{"formula": "F2O7TaW2", "sg": "C2, #5", "xc": "r2SCAN meta-GGA", "energy width ΔE of the transparent range above the lowest plasmon resonance [eV]": 1.82, "width of the hyperbolic energy window [eV]": 0.18, "chroma in the L*a*b* color space": 13, "L*": 30, "CIE a*": -1, "b* color value (+ yellow, − blue)": -13}
{"formula": "rock-salt ScSe", "sg": "Fm-3m", "xc": "r2SCAN meta-GGA", "energy width ΔE of the transparent range above the lowest plasmon resonance [eV]": 0.00, "width of the hyperbolic energy window [eV]": 0.00, "chroma in the L*a*b* color space": 70, "L*": 73, "CIE a*": 6, "b* color value (+ yellow, − blue)": 70}
{"formula": "Ge2O6Sb", "sg": "P42/mnm, #136", "xc": "r2SCAN meta-GGA", "energy width ΔE of the transparent range above the lowest plasmon resonance [eV]": 0.19, "width of the hyperbolic energy window [eV]": 0.19, "chroma in the L*a*b* color space": 21, "L*": 39, "CIE a*": 11, "b* color value (+ yellow, − blue)": 18}
{"formula": "BaCa4KNb8O24Sr2", "sg": "Pmmm, #47", "xc": "r2SCAN meta-GGA", "energy width ΔE of the transparent range above the lowest plasmon resonance [eV]": 2.62, "width of the hyperbolic energy window [eV]": 0.00, "chroma in the L*a*b* color space": 69, "L*": 42, "CIE a*": 63, "b* color value (+ yellow, − blue)": 28}
{"formula": "AlMg2N12Ti9", "sg": "P-3m1, #164", "xc": "r2SCAN meta-GGA", "energy width ΔE of the transparent range above the lowest plasmon resonance [eV]": 0.00, "width of the hyperbolic energy window [eV]": 0.00, "chroma in the L*a*b* color space": 25, "L*": 49, "CIE a*": 23, "b* color value (+ yellow, − blue)": -10}
{"formula": "Cu32GaGe3Li16Si12", "sg": "Fmmm, #69", "xc": "r2SCAN meta-GGA", "energy width ΔE of the transparent range above the lowest plasmon resonance [eV]": 0.00, "width of the hyperbolic energy window [eV]": 0.00, "chroma in the L*a*b* color space": 49, "L*": 60, "CIE a*": 47, "b* color value (+ yellow, − blue)": -13}
{"formula": "KCr3S3", "sg": "Fmmm", "xc": "r2SCAN meta-GGA", "energy width ΔE of the transparent range above the lowest plasmon resonance [eV]": 0.16, "width of the hyperbolic energy window [eV]": 0.37, "chroma in the L*a*b* color space": 1, "L*": 53, "CIE a*": -1, "b* color value (+ yellow, − blue)": -1}
{"formula": "Ba3C6F5", "sg": "P3m1, #156", "xc": "r2SCAN meta-GGA", "energy width ΔE of the transparent range above the lowest plasmon resonance [eV]": 1.46, "width of the hyperbolic energy window [eV]": 1.45, "chroma in the L*a*b* color space": 71, "L*": 54, "CIE a*": 44, "b* color value (+ yellow, − blue)": 56}
{"formula": "Ca2N5Ta2Ti", "sg": "R3m, #160", "xc": "r2SCAN meta-GGA", "energy width ΔE of the transparent range above the lowest plasmon resonance [eV]": 0.00, "width of the hyperbolic energy window [eV]": 0.17, "chroma in the L*a*b* color space": 34, "L*": 68, "CIE a*": 7, "b* color value (+ yellow, − blue)": 34}
{"formula": "C4CaLa", "sg": "P4/mmm, #123", "xc": "r2SCAN meta-GGA", "energy width ΔE of the transparent range above the lowest plasmon resonance [eV]": 0.98, "width of the hyperbolic energy window [eV]": 0.00, "chroma in the L*a*b* color space": 56, "L*": 38, "CIE a*": 55, "b* color value (+ yellow, − blue)": 10}
{"formula": "rhombohedral F3Ni", "sg": "R-3c, #167", "xc": "r2SCAN meta-GGA", "energy width ΔE of the transparent range above the lowest plasmon resonance [eV]": 0.00, "width of the hyperbolic energy window [eV]": 0.00, "chroma in the L*a*b* color space": 18, "L*": 38, "CIE a*": 13, "b* color value (+ yellow, − blue)": -13}
{"formula": "LaO4Sr3", "sg": "P4/mmm, #123", "xc": "r2SCAN meta-GGA", "energy width ΔE of the transparent range above the lowest plasmon resonance [eV]": 0.59, "width of the hyperbolic energy window [eV]": 0.41, "chroma in the L*a*b* color space": 3, "L*": 26, "CIE a*": 3, "b* color value (+ yellow, − blue)": 0.0}
{"formula": "Bi3Li4", "sg": "Immm, #71", "xc": "r2SCAN meta-GGA", "energy width ΔE of the transparent range above the lowest plasmon resonance [eV]": 0.00, "width of the hyperbolic energy window [eV]": 1.55, "chroma in the L*a*b* color space": 2, "L*": 78, "CIE a*": 0.00, "b* color value (+ yellow, − blue)": -2}
{"formula": "HfMgN3Zr", "sg": "C2/m, #12", "xc": "r2SCAN meta-GGA", "energy width ΔE of the transparent range above the lowest plasmon resonance [eV]": 0.68, "width of the hyperbolic energy window [eV]": 0.00, "chroma in the L*a*b* color space": 26, "L*": 41, "CIE a*": 24, "b* color value (+ yellow, − blue)": -8}
{"formula": "rock-salt HfN", "sg": "Fm-3m, #225", "xc": "r2SCAN meta-GGA", "energy width ΔE of the transparent range above the lowest plasmon resonance [eV]": 0.15, "width of the hyperbolic energy window [eV]": 0.00, "chroma in the L*a*b* color space": 6, "L*": 97, "CIE a*": -1, "b* color value (+ yellow, − blue)": 6}
{"formula": "Al3MnN4", "sg": "P-43m, #215", "xc": "r2SCAN meta-GGA", "energy width ΔE of the transparent range above the lowest plasmon resonance [eV]": 0.35, "width of the hyperbolic energy window [eV]": 0.00, "chroma in the L*a*b* color space": 20, "L*": 35, "CIE a*": 7, "b* color value (+ yellow, − blue)": -19}